Relaxed structures from a DFT study of an ordered monolayer of the alcohol C12H26O (R-OH → RO* + H*, R = dodecyl, H* on a surface anion) on bare wurtzite ZnO(10-10)

They can include metastable forms, forms that only their symmetry keeps from distorting, and reference structures, such as a clean host or a free molecule. Many lattices were held, and may come from another functional. Learned potentials proposed many of the starting structures, and made any amorphous part.

A slab (36 C, 78 H, 35 O and 32 Zn atoms), relaxed in rev-vdW-DF2 with the first 32 atoms held:
181
Lattice="12.9026 0 0 0 5.1962 0 0 0 48" pbc="T T F"
O 1.611 1.972 1
O 4.837 1.972 1
O 8.062 1.972 1
O 11.288 1.972 1
Zn 1.607 0.163 1.344
Zn 4.833 0.163 1.344
Zn 8.059 0.163 1.344
Zn 11.284 0.163 1.344
Zn 3.224 2.578 1.815
Zn 6.45 2.578 1.815
Zn 9.675 2.578 1.815
Zn 12.901 2.578 1.815
O 3.22 4.541 1.964
O 6.446 4.541 1.964
O 9.671 4.541 1.964
O 12.897 4.541 1.964
O 0.003 1.941 3.765
O 3.228 1.941 3.765
O 6.454 1.941 3.765
O 9.68 1.941 3.765
Zn -0.001 5.179 3.878
Zn 3.225 5.179 3.878
Zn 6.45 5.179 3.878
Zn 9.676 5.179 3.878
Zn 1.616 2.556 4.675
Zn 4.841 2.556 4.675
Zn 8.067 2.556 4.675
Zn 11.293 2.556 4.675
O 1.612 4.53 4.758
O 4.838 4.53 4.758
O 8.064 4.53 4.758
O 11.289 4.53 4.758
O 1.639 1.938 6.582
O 4.848 1.944 6.598
O 8.045 1.94 6.588
O 11.286 1.946 6.596
Zn 1.622 5.152 6.655
Zn 4.844 5.156 6.652
Zn 8.058 5.153 6.658
Zn 11.287 5.155 6.659
Zn 0.03 2.545 7.531
Zn 9.649 2.546 7.547
Zn 3.239 2.531 7.601
Zn 6.45 2.536 7.614
O 0.006 4.534 7.606
O 3.231 4.525 7.607
O 6.452 4.531 7.622
O 9.671 4.535 7.618
O 0.034 1.927 9.431
O 3.236 1.927 9.487
O 6.469 1.937 9.506
O 9.649 1.93 9.457
Zn 3.269 5.131 9.49
Zn 6.401 5.145 9.505
Zn 9.722 5.145 9.524
Zn 12.869 5.142 9.512
Zn 11.302 2.693 10.091
Zn 1.641 2.502 10.546
Zn 4.847 2.594 10.486
O 1.625 4.472 10.455
O 4.837 4.518 10.505
O 8.057 4.477 10.467
O 11.296 4.534 10.478
Zn 8.063 2.5 10.585
H 1.593 0.011 11.274
H 8.059 5.165 11.285
H 4.737 0.388 11.572
O 1.481 1.204 11.974
O 8.076 1.221 12.042
O 4.67 1.322 12.038
H 12.678 0.249 12.692
H 12.611 2.03 12.748
H 9.959 0.647 12.756
C 0.386 1.155 12.89
H 10.035 3.106 12.885
C 9.041 1.182 13.089
H 6.201 3.141 13.237
H 6.074 0.65 13.409
C 5.161 1.271 13.392
C 9.42 2.557 13.629
H 8.497 3.151 13.77
H 8.612 0.583 13.921
C 5.479 2.655 13.923
H 4.565 3.278 13.929
H 4.382 0.788 14.016
H 2.225 2.834 14.005
C 0.913 1.146 14.317
H 1.69 0.361 14.378
H 11.063 1.806 14.822
C 1.489 2.489 14.757
H 0.678 3.244 14.768
H 11.265 4.311 14.868
H 0.105 0.844 15.009
C 10.17 2.444 14.957
H 7.173 4.435 15.245
H 6.97 1.907 15.296
C 6.081 2.566 15.33
C 10.591 3.778 15.568
H 9.526 1.905 15.682
H 9.701 4.427 15.684
C 6.485 3.91 15.936
H 5.363 2.064 16.007
H 3.274 4.262 15.972
H 5.595 4.561 16.03
H 3.017 1.738 16.089
C 2.145 2.42 16.134
C 2.582 3.774 16.688
H 12.184 2.988 16.806
H 1.702 4.443 16.757
H 12.321 0.312 16.91
H 1.441 1.951 16.85
C 11.278 3.614 16.925
H 8.271 0.423 17.24
H 8.047 3.107 17.199
C 7.16 3.762 17.302
H 10.609 3.045 17.603
C 11.657 4.938 17.586
H 10.751 0.365 17.712
H 4.338 0.345 17.933
C 7.584 5.089 17.93
H 6.701 0.552 18.038
H 4.142 3.018 17.984
H 6.475 3.232 17.994
C 3.252 3.673 18.057
C 3.66 5.024 18.641
H 2.766 0.476 18.725
H 2.565 3.163 18.761
H 0.348 4.136 18.813
H 0.517 1.453 18.885
C 12.351 4.77 18.937
H 9.362 1.592 19.246
H 9.153 4.271 19.177
C 8.265 4.923 19.29
C 12.752 0.903 19.577
H 11.685 4.214 19.628
H 11.855 1.541 19.696
C 8.683 1.048 19.933
H 5.414 1.592 19.885
H 5.233 4.267 19.92
H 7.582 4.383 19.976
C 4.339 4.914 20.005
H 7.794 1.698 20.051
C 4.739 1.07 20.593
H 3.841 1.712 20.678
H 3.66 4.394 20.71
H 1.444 0.109 20.806
C 0.544 0.742 20.928
H 1.616 2.622 20.889
H 10.262 0.231 21.167
C 9.369 0.875 21.288
H 10.453 2.749 21.252
H 12.781 0.185 21.617
C 0.94 2.07 21.573
H 0.043 2.709 21.684
H 6.518 2.828 21.829
H 6.316 0.328 21.882
C 9.779 2.197 21.937
H 8.694 0.324 21.973
C 5.419 0.973 21.959
H 8.885 2.84 22.059
C 5.818 2.334 22.53
H 4.927 2.985 22.572
H 4.742 0.462 22.672
H 2.517 1.268 22.812
C 1.622 1.905 22.932
H 2.692 3.806 22.912
H 11.377 1.414 23.165
C 10.466 2.027 23.292
H 11.493 3.952 23.297
H 0.947 1.352 23.612
C 2.016 3.235 23.572
H 1.132 3.866 23.758
H 7.348 1.599 23.902
C 6.453 2.244 23.916
C 10.824 3.36 23.945
H 9.805 1.45 23.965
H 9.921 3.967 24.124
H 6.761 3.235 24.288
H 2.533 3.087 24.533
H 5.747 1.816 24.646
H 11.332 3.22 24.912

A slab (36 C, 78 H, 35 O and 32 Zn atoms), relaxed in rev-vdW-DF2 with the first 32 atoms held:
181
Lattice="12.9026 0 0 0 5.1962 0 0 0 48" pbc="T T F"
O 1.611 1.972 1
O 4.837 1.972 1
O 8.062 1.972 1
O 11.288 1.972 1
Zn 1.607 0.163 1.344
Zn 4.833 0.163 1.344
Zn 8.059 0.163 1.344
Zn 11.284 0.163 1.344
Zn 3.224 2.578 1.815
Zn 6.45 2.578 1.815
Zn 9.675 2.578 1.815
Zn 12.901 2.578 1.815
O 3.22 4.541 1.964
O 6.446 4.541 1.964
O 9.671 4.541 1.964
O 12.897 4.541 1.964
O 0.003 1.941 3.765
O 3.228 1.941 3.765
O 6.454 1.941 3.765
O 9.68 1.941 3.765
Zn -0.001 5.179 3.878
Zn 3.225 5.179 3.878
Zn 6.45 5.179 3.878
Zn 9.676 5.179 3.878
Zn 1.616 2.556 4.675
Zn 4.841 2.556 4.675
Zn 8.067 2.556 4.675
Zn 11.293 2.556 4.675
O 1.612 4.53 4.758
O 4.838 4.53 4.758
O 8.064 4.53 4.758
O 11.289 4.53 4.758
O 1.668 1.919 6.566
O 4.837 1.949 6.621
O 11.239 1.935 6.562
O 8.066 1.958 6.619
Zn 8.061 5.169 6.644
Zn 11.289 5.159 6.646
Zn 1.646 5.135 6.658
Zn 4.83 5.157 6.661
Zn 0.01 2.521 7.438
O 12.898 4.496 7.547
Zn 6.445 2.542 7.618
Zn 9.683 2.55 7.609
O 3.245 4.516 7.641
O 6.461 4.54 7.622
O 9.673 4.545 7.631
Zn 3.221 2.518 7.661
O 12.861 1.833 9.244
Zn 0.146 5.096 9.436
Zn 9.663 0.003 9.467
O 6.468 1.957 9.53
O 9.741 1.982 9.538
Zn 6.444 5.169 9.483
O 3.144 1.905 9.565
Zn 3.142 5.1 9.56
Zn 1.424 2.506 10.445
O 11.291 4.52 10.441
Zn 11.415 2.442 10.455
O 1.598 4.432 10.475
O 4.859 4.458 10.467
O 8.076 4.511 10.488
Zn 4.798 2.475 10.57
Zn 8.087 2.52 10.595
H 8.149 0.012 11.311
H 11.381 4.879 11.349
H 4.83 5.149 11.292
O 12.784 2.167 11.857
O 4.819 1.191 12.03
O 8.387 1.245 12.023
H 0.117 4.077 12.691
H 2.913 1.689 12.772
H 3.088 4.442 12.913
C 12.855 3.023 13.003
C 3.882 1.244 13.101
C 7.8 1.367 13.323
H 6.818 1.874 13.26
H 6.952 4.589 13.288
H 10.724 3.203 13.368
H 0.85 2.726 13.579
C 3.613 5.051 13.675
H 10.927 0.871 13.945
H 4.278 1.905 13.901
C 11.647 2.929 13.923
H 4.586 4.562 13.873
H 8.463 1.985 13.963
H 8.572 4.669 14.022
C 7.598 5.193 13.957
C 11.463 1.571 14.613
H 1.786 0.327 14.735
H 11.78 3.71 14.696
H 12.46 1.121 14.794
H 2.178 3.028 14.947
C 2.788 5.106 14.962
C 6.951 0.09 15.339
H 5.997 0.646 15.256
H 6.069 3.309 15.298
H 3.26 0.62 15.669
C 2.625 3.752 15.652
H 9.749 2.196 15.786
C 10.724 1.696 15.949
H 3.622 3.345 15.905
H 7.591 0.693 16.01
C 6.682 3.926 15.984
H 9.893 4.892 16.033
H 7.638 3.378 16.104
H 11.3 2.375 16.609
C 10.494 0.37 16.673
H 0.794 4.288 16.674
H 0.975 1.804 16.848
H 11.467 5.055 16.82
C 1.769 3.818 16.916
H 5.033 4.596 17.212
H 5.082 2.061 17.276
C 5.979 4.032 17.337
C 1.521 2.453 17.56
H 2.492 1.951 17.743
H 2.251 4.491 17.652
H 8.846 1.074 17.889
C 9.804 0.533 18.028
C 5.679 2.678 17.977
H 6.597 4.637 18.028
H 6.627 2.123 18.128
H 8.932 3.749 18.074
H 10.421 1.182 18.68
H 12.678 3.046 18.694
C 9.533 4.402 18.736
H 12.817 0.537 18.837
C 0.744 2.538 18.873
H 10.492 3.868 18.892
H 3.987 3.335 19.153
H 4.059 0.81 19.274
C 4.939 2.791 19.31
C 0.491 1.181 19.53
H 1.295 3.189 19.581
H 1.458 0.664 19.687
H 7.866 5.103 19.927
C 4.648 1.442 19.968
H 5.531 3.417 20.006
H 5.602 0.899 20.127
H 7.931 2.584 20.084
C 8.818 4.556 20.079
H 11.689 1.806 20.708
H 9.425 5.195 20.75
C 8.531 3.221 20.763
C 12.655 1.286 20.864
H 9.485 2.676 20.915
H 11.803 4.492 20.857
H 2.942 2.086 21.13
C 3.907 1.567 21.298
H 3.084 4.759 21.299
C 12.399 5.133 21.535
H 0.332 1.934 21.551
H 0.46 4.605 21.676
C 3.647 0.227 21.985
H 4.485 2.221 21.978
H 6.852 3.893 21.954
H 6.926 1.377 22.076
C 7.807 3.351 22.103
H 4.613 4.912 22.17
H 10.726 0.588 22.736
C 7.522 2.003 22.766
H 8.406 3.98 22.79
C 11.684 0.054 22.882
H 8.477 1.463 22.912
H 10.821 3.246 22.889
H 1.924 0.871 23.117
C 2.884 0.355 23.304
H 2.053 3.533 23.312
C 11.423 3.898 23.543
H 12.284 0.691 23.558
H 12.368 3.371 23.753
H 3.452 1.01 23.991
H 5.833 2.654 23.983
C 2.621 4.205 23.977
C 6.796 2.13 24.104
H 3.567 3.695 24.226
H 6.587 1.144 24.549
H 10.882 4.009 24.497
H 7.397 2.705 24.828
H 2.047 4.32 24.91

A slab (36 C, 78 H, 35 O and 32 Zn atoms), relaxed in rev-vdW-DF2 with the first 32 atoms held:
181
Lattice="-9.677 5.1962 0 -3.2257 -5.1962 0 0 0 48" pbc="T T F"
O -4.84 -3.225 1
O -11.292 1.971 1
O -8.066 1.971 1
O -4.84 1.972 1
Zn -11.295 0.163 1.344
Zn -8.07 0.163 1.344
Zn -4.844 0.163 1.344
Zn -1.618 0.163 1.344
Zn -6.453 -2.618 1.815
Zn -3.227 -2.618 1.815
Zn -9.678 2.578 1.815
Zn -6.453 2.578 1.815
O -9.682 -0.655 1.964
O -6.457 -0.655 1.964
O -3.231 -0.655 1.964
O -9.682 4.541 1.964
O -6.449 -3.256 3.765
O -3.223 -3.256 3.765
O -9.674 1.941 3.765
O -6.449 1.941 3.765
Zn -9.678 -0.017 3.878
Zn -6.452 -0.017 3.878
Zn -3.227 -0.017 3.878
Zn -9.678 5.179 3.878
Zn -4.836 -2.64 4.675
Zn -11.287 2.556 4.675
Zn -8.061 2.556 4.675
Zn -4.836 2.556 4.675
O -11.29 -0.666 4.758
O -8.065 -0.666 4.758
O -4.839 -0.666 4.758
O -1.613 -0.666 4.758
O -4.833 -3.249 6.619
Zn -11.299 -0.01 6.64
Zn -8.039 -0.031 6.646
O -8.096 1.943 6.561
O -4.819 1.904 6.561
O -11.278 1.968 6.616
Zn -4.844 -0.083 6.67
Zn -1.615 -0.04 6.659
Zn -6.448 2.567 7.443
Zn -6.471 -2.723 7.625
Zn -3.219 -2.647 7.618
O -6.47 -0.733 7.598
O -3.216 -0.653 7.634
O -9.674 -0.642 7.592
Zn -9.66 2.557 7.611
O -9.664 4.543 7.618
O -6.498 1.862 9.239
Zn -9.679 0.006 9.435
O -3.19 -3.263 9.513
Zn -6.359 -0.099 9.476
Zn -0.046 -0.049 9.502
O -9.575 1.966 9.53
O -6.539 -3.299 9.556
Zn -3.239 -0.134 9.578
Zn -4.849 -2.617 10.436
O -8.079 -0.774 10.436
Zn -5.002 2.326 10.449
O -11.266 -0.675 10.451
O -4.853 -0.708 10.496
O -1.589 -0.695 10.518
Zn -7.928 2.513 10.47
Zn -11.238 2.554 10.574
H -8.072 -0.418 11.349
H -11.211 -0.031 11.284
H -1.598 0.359 11.517
O -6.49 2 11.787
O -4.911 -3.909 12.044
O -10.98 1.269 12.015
H -6.805 -3.156 12.502
H -3.405 0.269 12.629
C -2.895 1.23 12.835
C -6.442 1.925 13.207
H -2.766 -3.224 13.333
C -11.405 1.579 13.335
H -8.477 -1.49 13.428
H -10.373 3.473 13.359
H -5.656 1.199 13.503
H -10.224 -1.226 13.585
H -7.404 1.518 13.583
H -11.429 0.644 13.936
C -6.181 3.277 13.859
C -10.475 2.582 14.013
H -9.465 2.134 14.095
H -4.558 -2.035 14.187
C -5.828 -3.796 14.314
H -6.275 -1.684 14.443
H -1.797 0.696 14.595
C -5.458 -2.373 14.736
H -3.504 1.086 14.874
H -2.263 -1.658 15.285
C -10.971 3.011 15.393
C -6.038 3.197 15.379
H -8.247 -0.097 15.549
H -9.702 4.763 15.507
H -5.174 2.555 15.64
H -9.993 -0.014 15.817
H -6.928 2.696 15.808
C -9.095 -0.626 16.029
H -11.184 2.112 16.007
C -9.99 3.906 16.149
C -5.225 -2.276 16.244
H -4.141 -0.403 16.262
H -9.055 3.344 16.34
H -4.352 -2.899 16.52
H -5.889 -0.229 16.483
H -6.094 -2.722 16.768
C -5.018 -0.855 16.764
H -1.797 -0.191 17.271
C -0.872 -0.767 17.47
C -8.864 -0.68 17.537
H -2.774 -4.256 17.608
H -7.938 1.271 17.668
H -7.946 -1.261 17.752
H -9.694 -1.236 18.017
H -9.683 1.275 17.963
H -1.18 -1.625 18.102
C -8.753 0.708 18.167
C -4.814 -0.798 18.278
C -12.796 0.107 18.253
H -3.82 1.123 18.317
H -3.917 -1.39 18.547
H -11.892 -0.482 18.5
H -5.569 1.211 18.564
H -5.669 -1.295 18.779
C -4.667 0.621 18.824
H -4.624 -3.926 19.281
C -3.723 -4.519 19.535
H -2.382 -2.827 19.699
C -8.498 0.687 19.673
H -7.616 2.659 19.78
H -7.56 0.137 19.883
H -9.362 2.629 20.076
H -0.852 -0.158 20.172
H -9.304 0.112 20.172
C -2.758 -3.65 20.34
C -4.447 0.67 20.336
C -8.419 2.085 20.286
H -6.732 -2.58 20.377
H -3.529 0.104 20.589
H -11.546 0.947 20.619
H -5.256 2.655 20.63
H -5.28 0.143 20.843
C -4.338 2.09 20.888
H -4.273 -2.453 21.314
C -3.391 -3.06 21.599
H -2.03 -1.389 21.794
C -8.164 2.081 21.791
H -10.485 -1.154 21.892
H -7.23 1.525 22.004
H -3.78 -3.885 22.228
H -9.005 4.036 22.185
H -8.973 1.517 22.296
C -2.432 -2.207 22.426
H -6.423 -1.09 22.418
C -4.112 2.15 22.399
C -8.07 3.48 22.397
H -8.171 -1.07 22.666
H -3.184 1.603 22.654
H -11.236 2.377 22.724
C -7.248 -1.617 22.936
H -4.933 1.614 22.916
H -3.935 -0.974 23.368
C -3.079 -1.604 23.673
H -1.669 0.044 23.917
C -7.816 3.474 23.905
H -10.044 0.212 24.044
H -6.902 2.889 24.115
H -3.502 -2.418 24.292
H -11.805 0.283 24.298
C -7.03 -1.548 24.446
H -8.642 2.937 24.408
C -2.103 -0.778 24.512
C -10.901 -0.319 24.493
H -6.093 -2.054 24.734
H -6.973 -0.506 24.801
H -1.269 -1.4 24.875
H -7.853 -2.041 24.989
H -2.596 -0.33 25.388
H -10.744 -0.345 25.582

A slab (24 C, 52 H, 26 O and 24 Zn atoms), relaxed in rev-vdW-DF2 with the first 24 atoms held:
126
Lattice="9.677 0 0 0 5.1962 0 0 0 48" pbc="T T F"
O 1.611 1.972 1
O 4.837 1.972 1
O 8.062 1.972 1
Zn 1.607 0.163 1.344
Zn 4.833 0.163 1.344
Zn 8.059 0.163 1.344
Zn 3.224 2.578 1.815
Zn 6.45 2.578 1.815
Zn 9.676 2.578 1.815
O 3.22 4.541 1.964
O 6.446 4.541 1.964
O 9.671 4.541 1.964
O 0.003 1.941 3.765
O 3.228 1.941 3.765
O 6.454 1.941 3.765
Zn -0.001 5.179 3.878
Zn 3.225 5.179 3.878
Zn 6.45 5.179 3.878
Zn 1.616 2.556 4.675
Zn 4.841 2.556 4.675
Zn 8.067 2.556 4.675
O 1.612 4.53 4.758
O 4.838 4.53 4.758
O 8.064 4.53 4.758
O 1.64 1.939 6.587
O 4.808 1.937 6.59
O 8.065 1.94 6.593
Zn 4.836 5.149 6.659
Zn 8.063 5.148 6.661
Zn 1.629 5.153 6.654
Zn 0.028 2.541 7.535
Zn 6.424 2.54 7.532
Zn 3.221 2.538 7.63
O 0.014 4.528 7.599
O 3.228 4.532 7.634
O 6.448 4.527 7.61
O 0.031 1.92 9.438
O 6.41 1.913 9.436
O 3.213 1.946 9.53
Zn 6.474 5.118 9.541
Zn 9.641 5.134 9.498
Zn 3.289 5.152 9.516
Zn 8.052 2.673 10.081
Zn 4.842 2.609 10.486
O 1.628 4.48 10.468
O 4.853 4.533 10.514
O 8.08 4.516 10.453
Zn 1.598 2.495 10.585
H 1.59 5.159 11.283
H 5.036 0.396 11.544
O 5.152 1.328 12.03
O 1.492 1.235 12.059
H 9.19 0.637 12.419
H 9.167 3.145 12.507
C 0.347 1.184 12.913
H 3.458 3.182 12.959
H 3.534 0.708 13.184
C 4.452 1.309 13.296
C 9.538 2.553 13.371
C 4.081 2.708 13.744
H 0.621 0.589 13.811
H 0.718 3.118 13.783
H 4.991 3.328 13.855
H 5.116 0.826 14.039
H 7.573 1.888 14.007
H 7.465 4.363 14.194
C 8.437 2.437 14.429
H 2.245 4.523 14.728
H 2.419 1.987 14.91
C 7.969 3.78 14.99
C 3.289 2.656 15.052
H 8.815 1.815 15.265
H 8.852 4.377 15.29
C 2.796 4.016 15.543
H 3.906 2.185 15.842
H 3.66 4.668 15.775
H 6.16 3.018 15.915
H 6.036 0.337 16.03
C 7.044 3.623 16.198
H 0.822 0.564 16.495
H 1.032 3.245 16.526
C 1.893 3.898 16.771
C 6.58 4.949 16.799
H 7.567 3.035 16.978
H 7.464 0.364 17.068
C 1.379 0.04 17.298
H 2.237 0.696 17.544
H 2.442 3.375 17.58
H 4.632 1.456 17.833
H 4.823 4.137 17.772
C 5.69 4.775 18.029
H 9.082 1.754 18.304
H 9.297 4.436 18.274
C 0.482 5.085 18.526
C 5.191 0.9 18.613
H 6.249 4.217 18.807
H 6.056 1.54 18.872
C 9.65 1.215 19.088
H 0.834 1.866 19.335
H 1.04 4.546 19.318
H 3.442 0.075 19.588
H 3.199 2.577 19.635
C 4.301 0.726 19.843
H 7.907 0.393 20.075
H 7.699 2.912 20.115
C 8.768 1.043 20.326
C 3.785 2.047 20.413
H 4.864 0.184 20.628
H 4.642 2.708 20.643
C 8.258 2.364 20.9
H 9.337 0.5 21.107
H 9.119 3.009 21.16
H 2.073 1.21 21.435
H 1.803 3.737 21.469
C 2.925 1.876 21.665
H 6.501 1.552 21.863
H 6.297 4.085 21.932
C 7.363 2.192 22.128
C 2.41 3.203 22.22
H 3.516 1.353 22.441
H 3.245 3.867 22.497
C 6.865 3.521 22.692
H 7.92 1.642 22.909
H 7.706 4.159 23.009
H 1.784 3.057 23.114
H 6.205 3.375 23.562

A slab (24 C, 52 H, 26 O and 24 Zn atoms), relaxed in rev-vdW-DF2 with the first 24 atoms held:
126
Lattice="9.677 0 0 0 5.1962 0 0 0 48" pbc="T T F"
O 1.611 1.972 1
O 4.837 1.972 1
O 8.062 1.972 1
Zn 1.607 0.163 1.344
Zn 4.833 0.163 1.344
Zn 8.059 0.163 1.344
Zn 3.224 2.578 1.815
Zn 6.45 2.578 1.815
Zn 9.676 2.578 1.815
O 3.22 4.541 1.964
O 6.446 4.541 1.964
O 9.671 4.541 1.964
O 0.003 1.941 3.765
O 3.228 1.941 3.765
O 6.454 1.941 3.765
Zn -0.001 5.179 3.878
Zn 3.225 5.179 3.878
Zn 6.45 5.179 3.878
Zn 1.616 2.556 4.675
Zn 4.841 2.556 4.675
Zn 8.067 2.556 4.675
O 1.612 4.53 4.758
O 4.838 4.53 4.758
O 8.064 4.53 4.758
O 1.588 1.94 6.588
O 4.844 1.94 6.593
O 8.093 1.936 6.593
Zn 4.849 5.148 6.661
Zn 8.069 5.147 6.66
Zn 1.599 5.155 6.652
Zn 3.203 2.543 7.528
Zn 6.48 2.537 7.544
Zn 0.005 2.537 7.626
O 0.003 4.532 7.635
O 3.216 4.53 7.592
O 6.46 4.526 7.617
O 3.19 1.925 9.427
O 6.487 1.908 9.45
O 0.006 1.942 9.527
Zn 3.274 5.141 9.487
Zn 9.622 5.148 9.516
Zn 6.442 5.113 9.552
Zn 4.839 2.662 10.104
O 4.827 4.511 10.444
Zn 8.053 2.597 10.497
O 1.611 4.487 10.47
O 8.065 4.52 10.517
Zn 1.618 2.497 10.568
H 1.699 5.139 11.284
H 7.943 0.375 11.563
O 7.816 1.308 12.045
O 1.826 1.273 12.052
H 3.798 1.934 12.418
H 3.856 4.693 12.597
C 2.941 1.417 12.925
H 9.476 4.655 13.045
H 9.445 1.941 13.196
C 8.516 1.358 13.316
C 3.433 0.069 13.443
H 2.664 2.072 13.781
H 2.561 4.701 13.827
C 8.865 5.162 13.816
H 7.941 4.565 13.947
H 7.852 1.88 14.028
H 5.34 0.799 14.172
H 5.514 3.521 14.276
C 4.481 0.21 14.548
H 0.999 3.342 14.814
H 0.863 0.681 14.97
C 9.659 0.03 15.122
C 4.98 4.062 15.083
H 4.11 3.429 15.347
H 4.053 0.794 15.388
C 0.45 3.861 15.625
H 9.051 0.521 15.907
H 9.25 3.224 15.852
H 6.928 2.313 16.1
H 6.761 4.829 16.055
C 5.885 4.201 16.307
H 2.395 2.087 16.57
H 2.219 4.605 16.62
C 6.362 2.865 16.877
C 1.349 3.961 16.857
H 5.485 2.231 17.113
H 5.339 4.755 17.097
C 1.845 2.612 17.376
H 0.978 1.967 17.618
H 0.802 4.485 17.667
H 8.292 1.141 17.911
H 8.101 3.66 17.897
C 7.23 3.014 18.127
H 3.799 0.864 18.363
H 3.614 3.379 18.359
C 2.744 2.739 18.606
C 7.722 1.682 18.692
H 6.852 1.038 18.927
H 6.656 3.554 18.906
C 3.236 1.4 19.154
H 2.367 0.757 19.391
H 2.194 3.278 19.403
H 9.458 2.488 19.705
H 0.014 5.179 19.715
C 8.595 1.835 19.938
H 4.983 2.194 20.155
H 5.185 4.874 20.157
C 4.118 1.545 20.394
C 9.098 0.503 20.493
H 8.021 2.365 20.723
H 8.235 5.038 20.702
C 4.621 0.212 20.948
H 3.552 2.078 21.184
H 3.757 4.761 21.19
H 1.128 1.308 21.549
H 1.369 3.972 21.539
C 0.267 0.647 21.759
H 6.371 1.004 21.942
H 6.578 3.668 21.96
C 5.507 0.359 22.186
C 0.765 4.501 22.295
H 9.349 1.161 22.537
H 9.598 3.842 22.559
C 6.001 4.214 22.726
H 4.944 0.892 22.974
H 5.157 3.568 23.019
H 1.389 4.626 23.194
H 6.651 4.34 23.606

A slab (24 C, 52 H, 26 O and 24 Zn atoms), relaxed in rev-vdW-DF2 with the first 24 atoms held:
126
Lattice="9.677 0 0 0 5.1962 0 0 0 48" pbc="T T F"
O 1.611 1.972 1
O 4.837 1.972 1
O 8.062 1.972 1
Zn 1.607 0.163 1.344
Zn 4.833 0.163 1.344
Zn 8.059 0.163 1.344
Zn 3.224 2.578 1.815
Zn 6.45 2.578 1.815
Zn 9.676 2.578 1.815
O 3.22 4.541 1.964
O 6.446 4.541 1.964
O 9.671 4.541 1.964
O 0.003 1.941 3.765
O 3.228 1.941 3.765
O 6.454 1.941 3.765
Zn -0.001 5.179 3.878
Zn 3.225 5.179 3.878
Zn 6.45 5.179 3.878
Zn 1.616 2.556 4.675
Zn 4.841 2.556 4.675
Zn 8.067 2.556 4.675
O 1.612 4.53 4.758
O 4.838 4.53 4.758
O 8.064 4.53 4.758
O 1.678 1.94 6.571
O 8.008 1.935 6.572
O 4.857 1.955 6.642
Zn 1.633 5.163 6.643
Zn 4.859 5.162 6.658
Zn 8.029 5.151 6.652
Zn 0 2.54 7.427
O 0.007 4.515 7.529
Zn 3.24 2.537 7.629
O 3.234 4.534 7.634
Zn 6.469 2.537 7.683
O 6.439 4.537 7.659
O 0.021 1.87 9.24
Zn 9.542 5.125 9.406
Zn 3.269 5.168 9.476
O 6.531 1.949 9.604
O 3.203 1.952 9.575
Zn 6.544 5.144 9.572
Zn 1.5 2.404 10.438
O 1.602 4.475 10.397
Zn 8.265 2.574 10.479
O 4.834 4.482 10.494
O 8.098 4.497 10.482
Zn 4.879 2.5 10.612
H 1.504 4.741 11.336
H 4.827 5.171 11.319
O 0.131 2.298 11.874
O 4.758 1.213 12.061
H 9.353 0.343 12.484
H 2.182 0.729 12.795
H 6.872 4.792 12.847
C 0.078 1.296 12.893
H 6.408 1.995 13.099
C 5.568 1.278 13.233
C 1.43 1.048 13.55
H 5.312 4.369 13.597
C 6.136 5.109 13.612
H 9.038 1.634 13.669
H 1.824 2.001 13.957
H 4.954 1.667 14.075
H 0.803 4.3 14.266
H 3.272 4.275 14.465
H 8.161 3.486 14.69
C 1.325 5.195 14.661
H 7.57 0.704 15.028
C 6.783 5.125 14.998
C 2.669 4.77 15.252
H 6.605 3.004 15.384
C 7.385 3.786 15.423
H 0.68 0.396 15.468
H 3.244 0.47 15.559
H 6.026 0.237 15.747
H 4.393 2.778 16.206
H 1.886 2.965 16.156
C 2.516 3.829 16.448
H 9.33 2.141 16.577
C 7.992 3.824 16.825
H 8.787 4.592 16.862
C 3.842 3.313 17.006
H 7.76 1.72 17.274
C 8.558 2.485 17.295
H 4.483 4.17 17.295
H 1.959 4.35 17.251
H 7.216 4.159 17.544
H 3.004 1.538 17.915
H 5.512 1.286 17.958
C 3.662 2.382 18.205
H 0.78 0.823 18.493
C 9.164 2.546 18.698
H 0.301 3.294 18.715
C 4.973 1.827 18.761
H 3.123 2.922 19.009
H 5.635 2.665 19.059
H 8.877 0.46 19.198
C 0.018 1.204 19.202
H 8.396 2.919 19.404
H 4.114 0.049 19.644
H 6.624 4.995 19.742
C 4.767 0.891 19.952
H 1.89 4.729 20.422
C 6.064 0.332 20.536
C 0.628 1.282 20.601
H 1.456 2.015 20.6
H 4.21 1.428 20.746
H 6.716 1.169 20.855
H 0.304 4.407 21.133
C 1.136 5.136 21.126
H 9.548 1.681 21.306
H 5.2 3.741 21.387
H 7.714 3.482 21.555
C 5.838 4.583 21.717
C 7.137 4.041 22.311
H 2.938 3.396 22.384
C 1.748 0.022 22.525
H 2.602 0.723 22.509
H 5.262 5.111 22.499
H 7.78 4.861 22.675
H 1.349 3.166 23.144
C 2.2 3.86 23.059
H 1.007 0.463 23.218
H 6.947 3.361 23.156
H 2.666 3.946 24.053
